Q: What does r2SCAN give for Ni₄ScSi (112̄2) [P6₃/mmc] (nonmagnetic calculation)?
A: The work function is 4.51 eV.

Q: What does r2SCAN give for Zn₂PtNi (102) [P4/mmm] (nonmagnetic calculation)?
A: The work function is 4.95 eV.